Dy2Ir2Sn (C2/c) | r2SCAN | density: 12.89 g/cm³ | energy above competing phases: -3 meV/atom | states at Fermi level: 0.66 per eV per atom
Sc5S2 (C2/c) | r2SCAN+rVV10 | density: 3.42 g/cm³ | energy above competing phases: 93 meV/atom | cohesive energy: 5.03 eV/atom | states at Fermi level: 0.83 per eV per atom
CuPt-ordered InGaP2 (R3m) | r2SCAN+rVV10 | density: 4.50 g/cm³ | energy above competing phases: 41 meV/atom | cohesive energy: 3.59 eV/atom
MoRu4Al3 (P4/mmm) | r2SCAN | density: 8.84 g/cm³ | energy above competing phases: -34 meV/atom | cohesive energy: 5.83 eV/atom | states at Fermi level: 0.32 per eV per atom
L21 Co2TaAl | r2SCAN | density: 10.42 g/cm³ | energy above competing phases: -102 meV/atom | cohesive energy: 5.75 eV/atom | states at Fermi level: 0.19 per eV per atom
BaMg3In9 (C2/m) | r2SCAN | density: 6.06 g/cm³ | energy above competing phases: 50 meV/atom | cohesive energy: 2.43 eV/atom | states at Fermi level: 0.40 per eV per atom
ZrFe2Si2 (Pbcm) | r2SCAN | density: 6.39 g/cm³ | energy above competing phases: 18 meV/atom | cohesive energy: 5.42 eV/atom | states at Fermi level: 0.44 per eV per atom
Y5Bi3 (Pnma) | r2SCAN | density: 7.50 g/cm³ | energy above competing phases: -8 meV/atom | cohesive energy: 4.30 eV/atom | states at Fermi level: 0.43 per eV per atom
Bi5Ir2O12 (C2/m) | r2SCAN+rVV10 | density: 9.91 g/cm³ | energy above competing phases: 54 meV/atom | cohesive energy: 4.44 eV/atom | states at Fermi level: 0.24 per eV per atom
NaBiSeS (C2/m) | r2SCAN+rVV10 | density: 5.67 g/cm³ | energy above competing phases: 30 meV/atom | cohesive energy: 3.21 eV/atom
SrCrReO6 (P312) | r2SCAN | density: 5.78 g/cm³ | energy above competing phases: 41 meV/atom | cohesive energy: 5.67 eV/atom
Sc5SeS5 (C2/m) | r2SCAN | density: 3.59 g/cm³ | energy above competing phases: 21 meV/atom | cohesive energy: 5.55 eV/atom | states at Fermi level: 0.34 per eV per atom
Fe4Ni3 (P-1) | r2SCAN | density: 8.39 g/cm³ | energy above competing phases: 29 meV/atom | cohesive energy: 4.72 eV/atom | states at Fermi level: 0.69 per eV per atom
La2Pt3ZnSi4 (P-4m2) | r2SCAN | density: 9.44 g/cm³ | energy above competing phases: -27 meV/atom | cohesive energy: 5.58 eV/atom | states at Fermi level: 0.34 per eV per atom
HfNCl (R-3m) | r2SCAN+D4 | density: 7.35 g/cm³ | energy above competing phases: -158 meV/atom
Ca3Pd4Si4N3 (I4/mmm) | r2SCAN | density: 5.24 g/cm³ | energy above competing phases: 93 meV/atom | cohesive energy: 4.98 eV/atom | states at Fermi level: 0.24 per eV per atom
VFe14Al (Cmmm) | r2SCAN | density: 7.49 g/cm³ | energy above competing phases: 16 meV/atom | cohesive energy: 4.67 eV/atom | states at Fermi level: 0.54 per eV per atom
Y4Pt3Si (Pm) | r2SCAN | density: 9.02 g/cm³ | energy above competing phases: 25 meV/atom | cohesive energy: 5.99 eV/atom | states at Fermi level: 0.56 per eV per atom
Ti3SbN (Pm-3m) | r2SCAN | density: 6.26 g/cm³ | energy above competing phases: 149 meV/atom | cohesive energy: 5.26 eV/atom | states at Fermi level: 0.67 per eV per atom
GaAlP2S8 (P222) | r2SCAN+rVV10 | density: 2.28 g/cm³ | energy above competing phases: 38 meV/atom | cohesive energy: 3.77 eV/atom
Fe2Co3Si (Cmmm) | r2SCAN | density: 7.85 g/cm³ | energy above competing phases: 43 meV/atom | cohesive energy: 5.00 eV/atom | states at Fermi level: 0.29 per eV per atom
IrTa9S20 (P-1) | r2SCAN+rVV10 | density: 6.94 g/cm³ | energy above competing phases: 38 meV/atom | cohesive energy: 5.92 eV/atom | states at Fermi level: 0.29 per eV per atom
Zr15RuO32 (P1) | r2SCAN | density: 6.12 g/cm³ | energy above competing phases: 49 meV/atom | cohesive energy: 7.34 eV/atom
TiV2C2 (Immm) | PBEsol | density: 5.33 g/cm³ | energy above competing phases: 6 meV/atom | states at Fermi level: 0.38 per eV per atom
Ta4W5 (I4/mmm) | r2SCAN | density: 18.15 g/cm³ | energy above competing phases: 39 meV/atom | cohesive energy: 8.04 eV/atom | states at Fermi level: 0.60 per eV per atom
ThAg2 (P6/mmm) | r2SCAN | density: 10.83 g/cm³ | energy above competing phases: -40 meV/atom | cohesive energy: 4.05 eV/atom | states at Fermi level: 0.46 per eV per atom
Y15TiSe16S16 (C2) | r2SCAN | density: 4.63 g/cm³ | energy above competing phases: 11 meV/atom | cohesive energy: 5.12 eV/atom | states at Fermi level: 0.03 per eV per atom
NaCaLuF6 (P3) | r2SCAN | density: 5.49 g/cm³ | energy above competing phases: -6 meV/atom | cohesive energy: 5.47 eV/atom
Zr2Ti3Si4 (P21/c) | r2SCAN | density: 4.99 g/cm³ | energy above competing phases: -76 meV/atom | cohesive energy: 5.86 eV/atom | states at Fermi level: 0.56 per eV per atom
AgVOF4 (P21/c) | r2SCAN | density: 4.57 g/cm³ | energy above competing phases: -74 meV/atom | cohesive energy: 4.43 eV/atom
Rh2AlGe2 (P-3m1) | r2SCAN | density: 8.07 g/cm³ | energy above competing phases: 133 meV/atom | cohesive energy: 4.99 eV/atom | states at Fermi level: 0.20 per eV per atom
Ta3Ge (I-4) | r2SCAN | density: 14.82 g/cm³ | energy above competing phases: 19 meV/atom | cohesive energy: 7.20 eV/atom | states at Fermi level: 0.62 per eV per atom [measured: density = 14.83 g/cm³ (Fe3P type, X-ray density, X-ray powder diffraction)]